Calculations on AuCaYZn (space group P4mm, no. 99) with r2SCAN meta-GGA yield an interband ε2 at 0.5 eV of 100, an interband ε2 at 0.75 eV of 51, an interband ε2 at 1 eV of 28, an interband ε2 at 1.25 eV of 22, an interband ε2 at 1.5 eV of 14 and an interband ε2 at 2 eV of 7.5. Calculations on Sr3Cu4Si2 (space group C2/m) with r2SCAN meta-GGA yield an interband ε2 at 3 eV of 6.8 and an interband ε2 at 5 eV of 5.8. Calculations on Al4Au3Ca2Pt (space group P-4m2, no. 115) with r2SCAN meta-GGA yield an interband ε2 at 0.5 eV of 72, an interband ε2 at 0.75 eV of 87, an interband ε2 at 1 eV of 45, an interband ε2 at 1.25 eV of 25, an interband ε2 at 1.5 eV of 21 and an interband ε2 at 2 eV of 12. Calculations on RhVZn (space group P4/nmm, no. 129) with r2SCAN meta-GGA yield an interband ε2 at 0.5 eV of 38, an interband ε2 at 0.75 eV of 40, an interband ε2 at 1 eV of 50, an interband ε2 at 1.25 eV of 48, an interband ε2 at 1.5 eV of 42 and an interband ε2 at 2 eV of 35. With r2SCAN meta-GGA, we obtain for Ga2IrLa8 (space group C2/m, no. 12) an interband ε2 at 3 eV of 12 and an interband ε2 at 5 eV of 5.5. With r2SCAN meta-GGA, we obtain for Laves phase Fe3GeU2 (space group P6_3/mmc, no. 194) an interband ε2 at 0.5 eV of 69, an interband ε2 at 0.75 eV of 51, an interband ε2 at 1 eV of 48, an interband ε2 at 1.25 eV of 51, an interband ε2 at 1.5 eV of 42 and an interband ε2 at 2 eV of 28. Calculations on Au12Ca2Pd5 (space group R-3m, no. 166) with r2SCAN meta-GGA yield an interband ε2 at 3 eV of 12 and an interband ε2 at 5 eV of 4.3. With r2SCAN meta-GGA, we obtain for AuCaZn (space group Pnma, no. 62) an interband ε2 at 0.5 eV of 71, an interband ε2 at 0.75 eV of 43, an interband ε2 at 1 eV of 25, an interband ε2 at 1.25 eV of 16, an interband ε2 at 1.5 eV of 12 and an interband ε2 at 2 eV of 14. Calculations on Ag2AlPd2Sr (space group Cmmm, no. 65) with r2SCAN meta-GGA yield an interband ε2 at 0.5 eV of 57, an interband ε2 at 0.75 eV of 24, an interband ε2 at 1 eV of 18, an interband ε2 at 1.25 eV of 16, an interband ε2 at 1.5 eV of 12 and an interband ε2 at 2 eV of 15. With r2SCAN meta-GGA, we obtain for WIr3Ga2 (space group P4/mmm) an interband ε2 at 0.5 eV of 46, an interband ε2 at 0.75 eV of 34, an interband ε2 at 1 eV of 30, an interband ε2 at 1.25 eV of 29, an interband ε2 at 1.5 eV of 29 and an interband ε2 at 2 eV of 22. Calculations on AuCaLaSn (space group F-43m, no. 216) with r2SCAN meta-GGA yield an interband ε2 at 3 eV of 7.5 and an interband ε2 at 5 eV of 5.9. With r2SCAN meta-GGA, we obtain for Al2La3Sn4 (space group C2/m, no. 12) an interband ε2 at 3 eV of 18 and an interband ε2 at 5 eV of 7.6.